Crystal, Case, Theory, Remark, Energy of the proposed path's top above the adsorbed reactant [eV]
RuOF4(ads) → RuF4(ads) + O(ads) on Ru(0001) at an Al precoverage of 13.8 nm⁻², periodic surface cell of 1.02 square nanometres, RPBE//rev-vdW-DF2, "an adsorbed state may be short-lived; it may split as it lands; no saddle, as the path falls straight to the products; further bonds break past the saddle; the top lies below the separated reactants or products", -0.07